First-principles data

Compound; Symmetry; Theory; Remark; Enthalpy of mixing ΔH_mix from the F-43m end members InSnBi and InSnSb [meV atom⁻¹]
In4Sn4BiSb3; P-43m; DFT (PBEsol); doubtful: the cell and its end members may not have kept one structure; -1.055